Computed values

r2SCAN gives Cu diffusion by exchange with a vacancy in titanium monosilicide (space group Pnma, orthorhombic) (Si-site substitution plus Si vacancy, b < c < a cell convention, element-rich limits at the elemental phases or spontaneous vacancy onset, ignoring other compounds) (remark: this method missed its lab check; an upper bound; diffusion in real samples may be far faster) an activation energy for diffusion including vacancy formation in the titanium-rich limit of 4.21 eV and an activation energy for diffusion including vacancy formation in the silicon-rich limit of 5.82 eV.
PBEsol on r2SCAN geometries predicts that Fe diffusion by exchange with a vacancy in tantalum monocarbide (space group Fm-3m, cubic) (C sublattice, paired with V_C, rich limits at the elemental references or the onset of spontaneous vacancy formation, other compounds not considered) (remark: the same calculation in r2SCAN missed its lab check; diffusion in real samples may be far faster) has an activation energy for diffusion including vacancy formation in the tantalum-rich limit of 2.29 eV and an activation energy for diffusion including vacancy formation in the carbon-rich limit of 2.72 eV.
optB86b-vdW on r2SCAN geometries gives Bi diffusion by exchange with a vacancy in tungsten (space group Pm-3n, cubic) (substitutional on the W site, paired with V_W) (remark: the same calculation in r2SCAN missed its lab check on differences between solutes) a diffusion activation energy at the equilibrium vacancy concentration of 5.57 eV and an activation energy of diffusion at a fixed vacancy concentration of 1.97 eV.
PBEsol on r2SCAN geometries gives Sn migration by the vacancy mechanism in Re (space group P63/mmc) (on Re's site, paired with a vacancy of Re) (remark: the same calculation in r2SCAN missed its lab check on differences between solutes) a diffusion activation energy at the equilibrium vacancy concentration of 4.95 eV and an activation energy of diffusion at a fixed vacancy concentration of 1.46 eV.
optB86b-vdW on r2SCAN geometries gives Ag migration by the vacancy mechanism in RhAl (space group Pm-3m) (on Al's site, paired with a vacancy of Al, rich limits set by the pure elements or spontaneous vacancies, ignoring other compounds) (remark: the same calculation in r2SCAN missed its lab check; diffusion in real samples may be far faster) an activation energy for diffusion including vacancy formation in the rhodium-rich limit of 2.55 eV and an activation energy for diffusion including vacancy formation in the aluminum-rich limit of 4.28 eV.
PBEsol on r2SCAN geometries predicts that Cr diffusion by exchange with a vacancy in vanadium mononitride (space group P-6m2, hexagonal) (substitutional on the V site, paired with a V vacancy, chemical potentials limited by the elemental phases or spontaneous vacancy formation, competing compounds neglected) (remark: the same calculation in r2SCAN missed its lab check; diffusion in real samples may be far faster) has an activation energy for diffusion including vacancy formation in the vanadium-rich limit of 7.65 eV and an activation energy for diffusion including vacancy formation in the nitrogen-rich limit of 4.89 eV.
optB86b-vdW on r2SCAN geometries gives K diffusion by exchange with a vacancy in TiRu (space group Pm-3m, cubic) (Ru sublattice, paired with V_Ru, rich limits at the elemental references or the onset of spontaneous vacancy formation, other compounds not considered) (remark: the same calculation in r2SCAN missed its lab check; diffusion in real samples may be far faster) an activation energy for diffusion including vacancy formation in the ruthenium-rich limit of 6.10 eV and an activation energy for diffusion including vacancy formation in the titanium-rich limit of 4.57 eV.
PBEsol on r2SCAN geometries predicts that Ca diffusion by exchange with a vacancy in ruthenium monosilicide (space group Pm-3m, cubic) (Ru sublattice, paired with V_Ru, rich limits at the elemental references or the onset of spontaneous vacancy formation, other compounds not considered) (remark: the same calculation in r2SCAN missed its lab check; may not be converged with the cell's size; an upper bound; diffusion in real samples may be far faster) has an activation energy for diffusion including vacancy formation in the ruthenium-rich limit of 4.73 eV and an activation energy for diffusion including vacancy formation in the silicon-rich limit of 3.81 eV.
r2SCAN predicts that Sn diffusion by exchange with a vacancy in AlOs (space group Pm-3m, cubic) (Al sublattice, paired with V_Al, rich limits at the elemental references or the onset of spontaneous vacancy formation, other compounds not considered) (remark: this method missed its lab check; an upper bound; diffusion in real samples may be far faster) has an activation energy for diffusion including vacancy formation in the osmium-rich limit of 6.00 eV and an activation energy for diffusion including vacancy formation in the aluminum-rich limit of 6.88 eV.
optB86b-vdW on r2SCAN geometries gives Ta diffusion by exchange with a vacancy in tungsten carbide (space group P-6m2, hexagonal) (W sublattice, paired with V_W, rich limits at the elemental references or the onset of spontaneous vacancy formation, other compounds not considered) (remark: the same calculation in r2SCAN missed its lab check; diffusion in real samples may be far faster) an activation energy for diffusion including vacancy formation in the tungsten-rich limit of 10.25 eV and an activation energy for diffusion including vacancy formation in the carbon-rich limit of 9.76 eV.
RPBE on r2SCAN geometries predicts that In diffusion by exchange with a vacancy in dititanium nitride (space group P42/mnm, tetragonal) (Ti sublattice, paired with V_Ti, rich limits at the elemental references or the onset of spontaneous vacancy formation, other compounds not considered) (remark: the same calculation in r2SCAN missed its lab check; diffusion in real samples may be far faster) has an activation energy for diffusion including vacancy formation in the titanium-rich limit of 4.70 eV and an activation energy for diffusion including vacancy formation in the nitrogen-rich limit of 2.93 eV.
r2SCAN predicts that Ag migration by the vacancy mechanism in V2N (space group P-31m) (on V's site, paired with a vacancy of V, rich limits set by the pure elements or spontaneous vacancies, ignoring other compounds) (remark: this method missed its lab check; diffusion in real samples may be far faster) has an activation energy for diffusion including vacancy formation in the vanadium-rich limit of 5.07 eV and an activation energy for diffusion including vacancy formation in the nitrogen-rich limit of 3.42 eV.
r2SCAN predicts that V migration by the vacancy mechanism in TaSi2 (space group P6222) (on Ta's site, paired with a vacancy of Ta, rich limits set by the pure elements or spontaneous vacancies, ignoring other compounds) (remark: this method missed its lab check; an upper bound; diffusion in real samples may be far faster) has an activation energy for diffusion including vacancy formation in the tantalum-rich limit of 9.04 eV and an activation energy for diffusion including vacancy formation in the silicon-rich limit of 7.66 eV.
r2SCAN predicts that Zr diffusion by exchange with a vacancy in niobium(IV) carbide (space group Fm-3m, cubic) (Nb sublattice, paired with V_Nb, rich limits at the elemental references or the onset of spontaneous vacancy formation, other compounds not considered) (remark: this method missed its lab check; diffusion in real samples may be far faster) has an activation energy for diffusion including vacancy formation in the niobium-rich limit of 8.10 eV and an activation energy for diffusion including vacancy formation in the carbon-rich limit of 8.04 eV.
r2SCAN predicts that La migration by the vacancy mechanism in TaN (space group P-62m) (on Ta's site, paired with a vacancy of Ta, rich limits set by the pure elements or spontaneous vacancies, ignoring other compounds) (remark: this method missed its lab check; may not be converged with the cell's size; a structure wasn't relaxed in its final electronic state; diffusion in real samples may be far faster) has an activation energy for diffusion including vacancy formation in the tantalum-rich limit of 7.53 eV and an activation energy for diffusion including vacancy formation in the nitrogen-rich limit of 4.83 eV.
PBEsol on r2SCAN geometries gives Re diffusion by exchange with a vacancy in Al3Ni2 (space group P-3m1, trigonal) (Ni sublattice, paired with V_Ni, rich limits at the elemental references or the onset of spontaneous vacancy formation, other compounds not considered) (remark: the same calculation in r2SCAN missed its lab check; diffusion in real samples may be far faster) an activation energy for diffusion including vacancy formation in the nickel-rich limit of 4.21 eV and an activation energy for diffusion including vacancy formation in the aluminum-rich limit of 2.66 eV.